Calculated properties

an adsorbed W monomer on ML 1T-HfSe₂ was studied in rev-vdW-DF2 (remark: the same calculation in r2SCAN+rVV10 missed its lab check on barriers), where its lowest hopping diffusion barrier equals 0.954 eV.
a single Zn adatom on the W(110) surface was studied in r2SCAN+rVV10 (remark: this method missed its lab check on barriers), where its lowest hopping diffusion barrier equals 0.316 eV.
Within RPBE, a single Mg adatom on the Cu(111) surface (remark: the same calculation in r2SCAN+rVV10 missed its lab check on barriers) is found to have a lowest hopping diffusion barrier of 0.021 eV.
an isolated Ge adatom on the bare TaC(100) surface was studied in RPBE (remark: the same calculation in r2SCAN+rVV10 missed its lab check on barriers), where its lowest hopping diffusion barrier equals 0.495 eV.
Within r2SCAN+rVV10, an isolated Ga adatom on the bare MgO(100) surface (remark: this method missed its lab check on barriers) is found to have a lowest hopping diffusion barrier of 0.117 eV.
a single Co adatom on Ta(110) with 0.25 ML Ag substituted into the top layer was studied in r2SCAN+rVV10 (remark: not checked against measurements; functionals disagree on its spin; the added element's arrangement is assumed), where its lowest hopping diffusion barrier equals 0.761 eV and its adatom–surface atom exchange barrier, Eex equals 0.626 eV.
an adsorbed Ni monomer on fully F-capped Si(111) (one F per topmost Si) was studied in rev-vdW-DF2 (remark: the same calculation in r2SCAN+rVV10 missed its lab check on barriers; it lies within the top layers, so is no ordinary adatom; the saddle lies beneath the surface; an idealized termination), where its lowest hopping diffusion barrier equals 0.179 eV.
a single Ta adatom on Pt(111) under 1.5% of biaxial compression was studied in DFT-PBEsol (remark: not checked against measurements), where its lowest hopping diffusion barrier equals 0.178 eV.
Within r2SCAN+rVV10, a single Sn adatom on the Re(0001) surface (remark: this method missed its lab check on barriers) is found to have a lowest hopping diffusion barrier of 0.138 eV.
an O monomer on the bare WC(0001) surface with W termination was studied in r2SCAN+rVV10 (remark: this method missed its lab check on barriers), where its lowest hopping diffusion barrier equals 1.053 eV.
a Ru self-adatom on Ru(0001) in the presence of 0.25 ML I was studied in r2SCAN+rVV10 (remark: not checked against measurements; the search for paths was incomplete; functionals disagree on its spin; the slab's magnetism may be an artefact; the added element's arrangement is assumed), where its lowest hopping diffusion barrier equals 0.465 eV.
Within r2SCAN+rVV10, a single Bi adatom on Al(110) (remark: this method missed its lab check on barriers) is found to have a lowest hopping diffusion barrier of 0.680 eV, an adatom migration barrier for hopping in the second most favorable direction of 0.707 eV and an adatom–surface atom exchange barrier, Eex of 0.727 eV.
a single Os adatom on Mo(110) was studied in DFT-PBEsol (remark: the same calculation in r2SCAN+rVV10 missed its lab check on barriers), where its lowest hopping diffusion barrier equals 0.870 eV.
a single Ge adatom on Ti(0001) was studied in DFT-PBEsol (remark: the same calculation in r2SCAN+rVV10 missed its lab check on barriers; the program warned about an electronic state), where its lowest hopping diffusion barrier equals 0.043 eV.
one tantalum atom adsorbed on the bare (0001) face of β-phase Si₃N₄ was studied in HSE06//r2SCAN+rVV10 (remark: the same calculation in r2SCAN+rVV10 missed its lab check on barriers; the surface is metastable, as it has a lower form), where its lowest hopping diffusion barrier equals 3.305 eV.
Ni single adatom on one-layer WS₂, 3% biaxial stretch was studied in r2SCAN+rVV10 (remark: this method missed its lab check on barriers), where its lowest hopping diffusion barrier equals 0.886 eV.
Within RPBE, a single Zn adatom on NH-covered TiN(111) (θ_NH = 1 ML, occupying the next N layer's sites) (remark: the same calculation in r2SCAN+rVV10 missed its lab check on barriers; an idealized termination) is found to have a lowest hopping diffusion barrier of 0.000 eV.
Within DFT-PBEsol, an adsorbed Zn monomer on ML 1T-SnS₂ (remark: the same calculation in r2SCAN+rVV10 missed its lab check on barriers) is found to have a lowest hopping diffusion barrier of 0.859 eV.
a single ruthenium adatom on the (111) surface of iridium with quarter-monolayer chlorine coverage was studied in DFT-PBEsol (remark: not checked against measurements; the search for paths was incomplete; the adatom is metastable, as it's lower once it enters or rearranges the surface; it may sink or react before it hops; it has partly or wholly broken a bond of the surface; the added element's arrangement is assumed), where its lowest hopping diffusion barrier equals 0.452 eV.
a single N adatom on the Rh(110) surface was studied in r2SCAN+rVV10 (remark: this method missed its lab check on barriers; the slab's magnetism may be an artefact), where its lowest hopping diffusion barrier equals 0.538 eV.
isolated W(ads) on biaxially strained Au(111) (ε = −3%, compressive) was studied in RPBE (remark: not checked against measurements; the adatom is metastable, as it's lower once it enters or rearranges the surface), where its lowest hopping diffusion barrier equals 0.131 eV and its adatom–surface atom exchange barrier, Eex equals 0.153 eV.
a single Mg adatom on the Ni(100) surface was studied in r2SCAN+rVV10 (remark: this method missed its lab check on barriers), where its lowest hopping diffusion barrier equals 0.355 eV.
Within rev-vdW-DF2, a single Bi adatom on monolayer WSe2 (remark: the same calculation in r2SCAN+rVV10 missed its lab check on barriers; a closer site of lower spin may have been missed) is found to have a lowest hopping diffusion barrier of 0.023 eV.
Within HSE06//r2SCAN+rVV10, a lone magnesium adatom on monolayer MoTe₂ (remark: the same calculation in r2SCAN+rVV10 missed its lab check on barriers) is found to have a lowest hopping diffusion barrier of 0.041 eV.
a single H adatom on bare ZrN(100) was studied in RPBE (remark: the same calculation in r2SCAN+rVV10 missed its lab check on barriers; the program warned about an electronic state), where its lowest hopping diffusion barrier equals 0.332 eV.
Within r2SCAN+rVV10, an individual Al adatom on Ag(111) at +3% (tensile) in-plane biaxial strain (remark: not checked against measurements) is found to have a lowest hopping diffusion barrier of 0.035 eV and an adatom–surface atom exchange barrier, Eex of 0.493 eV.